Computed values

Q: What does PBEsol on HSE06 geometries give for substitutional palladium on the magnesium site in cubic MgO (magnesium oxide) (Fm-3m) (charge -1, spin 1/2, about D4h symmetry)?
A: The summed spin population Σρ(Mg) is 0.01 electrons, the summed spin population Σρ(O) is 0.29 electrons and the summed spin population Σρ(Pd) is 0.70 electrons.